Computed values

Crystal  Space group  Case  Theory  Remark  Result
WC  P-6m2  substitutional osmium impurity at the carbon site  DFT-r2SCAN  -  partial charge on osmium from Bader analysis -0.81 e; μ(Os) 0 μB; V_rel 16.3 Å³; shortest osmium-carbon distance 2.20 Å; shortest osmium-tungsten distance 2.32 Å
ordered Mg0.125Zn0.875Se  F-43m  substitutional ruthenium impurity at the zinc site, ordered alloy, Wyckoff position 4b, coordinated by 4 Se at an average distance of 2.47 Å  DD-RSH-CAM  less sure for a partly filled d or f shell  (0/-1) CTL above the VBM 2.35 eV; (0/-1) CTL below the CBM 0.85 eV
zinc-blende ZnS  F-43m  hydrogen interstitial, charge +1, C3v symmetry, further mode above the host's phonon bands: the 2nd highest of 2, largest on an S with 4 Zn as neighbours  DFT-r2SCAN  -  harmonic wavenumber ν̃ 370 1/cm
Al2O3 on cation-terminated In0.5Ga0.5As(001)  -  O atom (bonded to 3 Al at 1.70 to 1.93 Å; 5.0 Å from the defect's centre; 5.2 Å into the amorphous Al2O3 from the interface) at an O vacancy (charge 0; 0.8 Å into the amorphous Al2O3 from the interface) in a stack  PBEsol ΔSCF on HSE06 geometries  atoms' shifts narrowly missed their lab check; one small model of the interface; the alloy is an ordered stand-in; atoms move off their sites  O 1s core-electron binding energy shift (ΔCEBE), zeroed at the interior average of the amorphous Al2O3 film without the defect -0.24 eV; oxygen 1s chemical shift excluding final-state screening, referred to the average photoemission line inside the amorphous Al2O3 film without the defect -0.14 eV; final-state relaxation component of the oxygen 1s photoemission shift from the average line inside the amorphous Al2O3 before the defect is introduced -0.10 eV
β-Si3N4(0001) with 6.0 NH2 and 6.0 NH per nm²  -  band of the wag of CH2 bonded to two C (one mode per cell) at the reacting site after the step N-H* + Si(nPr)(OMe)3 → N-Si(nPr)(OMe)2* + MeOH, 1.5 nm² cell  DFT-PBEsol  not checked against measurements; the product may have lower forms  IR intensity per cell from the dynamic dipole normal to the surface 1.8 km/mol
interstitial Co atom in organosilicate glass (SiCOH) with one methyl per three Si atoms  -  ground-state site in each structural model, averaged over models  DFT-r2SCAN  not checked against measurements; the glass is a bond-switching model  (+2/+1) CTL above the VBM 1.50 eV; (+1/0) CTL above the VBM 3.92 eV; (0/-1) CTL above the VBM 4.82 eV
reaction Cu(acac)* → Cu* + acac* on Al/Cu-terminated η2-CuAl(001) (axes b < c < a)  -  acac: acetylacetonate  r2SCAN+rVV10//rev-vdW-DF2  this method puts whole depositions too far uphill  ΔE_rxn (species adsorbed separately) 0.22 eV
MgO  Fm-3m  substitutional boron impurity at the magnesium site paired with a substitutional boron impurity at the magnesium site, charge +2, atom: O with 1 B at 1.38 Å and 3 Mg at 2.07 to 2.15 Å, 1.4 Å from the defect  PBEsol ΔSCF on r2SCAN geometries  such values missed their lab check  O 1s BE shift vs. pristine crystal 2.12 eV